Within MPB, on r2SCAN+rVV10 with the gap of HSE06, W₄B₄Se₁₁S [P-3m1, trigonal] is found to have a minimum center-to-center spacing of two waveguides at a wavelength of 1550 nm of 1016 nm.

Y2Tc3Ru [P63/mmc] was studied in DFT (r2SCAN), where its magnetic moment equals 0.0 Bohr magnetons per atom.

ZnBe₃Se₄ [Pmm2, orthorhombic] (carriers: holes) was studied in PBEsol, with the gap widened to HSE06's, where its optical dielectric constant ε_∞ with the gap opened to match HSE06 equals 5.7 and its static relative permittivity ε_r with the bandgap opened to match HSE06 equals 7.9.

Within DFT (PBEsol), cobalt monogermanide [P-62m, hexagonal] is found to have a compression modulus of 179 GPa.

Ge₇SiO₁₆ [Cmmm, orthorhombic] was studied in hybrid DFT (HSE06), where its magnetic moment equals 0.0 Bohr magnetons per atom.

NbNi₂Zn [Pmmn, orthorhombic] was studied in Meep, on r2SCAN, where its 365 nm extinction ratio as a wire-grid polarizer equals 39.6 dB and its pass-axis transmittance of the wire grid at 365 nm equals 65 %.

Be₂GaF₇ [R-3, rhombohedral] (temperature: 300, grain: 20, mass of: Ga, mass: 27.0) was studied in Boltzmann equation in r2SCAN, with Ga's mass set to 27, where its orientation-averaged phonon thermal conductivity at 300 K from the Boltzmann transport equation using r²SCAN and a modified mass for one element equals 5.08 W/m-K, its maximum directional κ_L at 300 K from the r2SCAN phonon Boltzmann transport equation with one element's mass modified equals 5.20 W/m-K, its lattice thermal conductivity along the least conductive direction at 300 K (BTE, r2SCAN, one element's atomic mass modified) equals 4.84 W/m-K, its ratio of maximum to minimum directional lattice thermal conductivity at 300 K from the Boltzmann transport equation with r2SCAN and an altered atomic mass for one element equals 1.07, its r2SCAN BTE isotope-pure κ_ph at T = 300 K, averaged over directions, with one element assigned a different mass equals 5.08 W/m-K and its average phonon linewidth-to-frequency ratio at 300 K from the r2SCAN Boltzmann transport equation with the mass of one element modified equals 2.52 %.

MgIr₂Ga₂Sn [P6₃/mmc, hexagonal] was studied in a learned potential, on a structure that the potential relaxed and DFT didn't, where its MLIP-relaxed volume (no DFT relaxation) equals 16.26 Å³/atom, its energy of formation ΔE_f from a machine-learned interatomic potential at the geometry optimized with that potential rather than DFT equals -0.348 eV per atom and its MLIP energy above competing phases (MLIP-relaxed structure, no DFT relaxation) equals 136 meV atom⁻¹.

Within HSEsol, AgSi₂As₃ [Cmc2₁, orthorhombic] is found to have a static k value of 14.

Within r2SCAN+U, with independent particles, ZrTi2O3 [P-62m] is found to have an Im(ñ) of the film at 365 nm of 2.21 and a n (film, λ = 365 nm) of 2.06.

Within r2SCAN+rVV10, Mg₂PdO₄ [Cmmm, orthorhombic] is found to have a density ρ of 4.87 g/cm^3, a signed distance to the hull of all other phases (positive above) of -11 meV atom⁻¹ and an energy of cohesion of 4.77 eV per atom.

Within Boltzmann equation in PET-MAD, on a structure that the potential relaxed and DFT didn't, CsKPb₂O₃ [P2₁3, cubic] (temperature: 300) is found to have a MLIP-BTE average phonon linewidth normalized by frequency at 300 K of 20.52 %.

CaLaAgSe₂S [Cmcm, orthorhombic] was studied in r2SCAN with the gap of HSE06, with independent particles, where its Im(ñ) of the film at 248 nm equals 1.65 and its n (film, λ = 248 nm) equals 2.71.

Within phonons alone in r2SCAN, at 300 K, Zr2Si [I4/mcm] (spin-orbit: if heavy) is found to have a phonon-limited electrical resistivity at 300 K (r2SCAN, including any spin-orbit correction) of 20.43 micro-ohm cm and a r2SCAN electron mean free path at 300 K, including any spin-orbit correction of 9.9 nm.

Within r2SCAN+rVV10, AgMg₂ScS₄ [Cmmm, orthorhombic] is found to have a ΔH_f of -1.5 eV per atom.

TlAlSe3 [Cc] was studied in DD-r2SCANH with spin-orbit coupling, where its E_g^dir − E_g (DD-r2SCANH) equals 0.11 eV.

B-type lutetium(III) oxide was studied in DFT (r2SCAN), where its compression modulus equals 171 GPa. As measured, Lu2O3 (Ia-3) has a bulk modulus of 139 GPa (293 K).

Within DFT (r2SCAN), DyTaN₂(010) [Pnma, orthorhombic] is found to have a surface energy σ of 2.2 J m-2.

Zn₂AsN₃ [Cmc2₁, orthorhombic] (carriers: electrons) was studied in full matrix elements in PBEsol, on HSE06's bands, where its mobility of electrons from a full-matrix-element calculation equals 780 cm²/Vs.

HfIrSn(111) [F-43m, cubic] was studied in DFT (r2SCAN), where its surface energy σ equals 1.6 J m-2.

Within DFT (r2SCAN), PbSnSbO₆ [P312, trigonal] is found to have a compression modulus of 122 GPa.

Lu₃BiMo₂O₁₂ [P-1, triclinic] was studied in Boltzmann equation in r2SCAN+U, where its relative contribution of phonon coherences to the lattice thermal conductivity at 300 K (BTE, r2SCAN+U) equals 23.98 %, its r2SCAN+U Boltzmann-transport phonon thermal conductivity anisotropy factor (highest/lowest direction) at T = 300 K equals 2.18, its minimum over directions of the lattice thermal conductivity κ_l at 300 K from Boltzmann transport using r2SCAN with a Hubbard U correction equals 1.58 W/m-K, its mean fractional phonon linewidth ⟨Γ/ω⟩ at T = 300 K from r²SCAN+U equals 2.4 % and its isotropically averaged lattice contribution to the thermal conductivity at 300 K (DFT+U, r2SCAN functional) equals 2.53 W/m-K.

Within r2SCAN+DMFT at 600 K with a fixed double counting, CsK₂Fe₈Te₈ [Immm, orthorhombic] (double counting: fixed, bands: r2scan, kelvin: 600) is found to have a relative change in resistivity for a tenfold reduction in the assumed scattering rate of 2 %, a thermoelectric power factor S²σ of the paramagnetic phase at 600 K from DMFT of 0.1 μW/(cm K²) and a κ_e(600 K) from paramagnetic DMFT of 1.4 W/m-K.

Within DFT (r2SCAN), Li₁₃Cr₃Mn₂Si₁₀HF₁₀(110) [P4mm, tetragonal] (NSP calculation) is found to have a surface energy σ of 1.0 J m-2.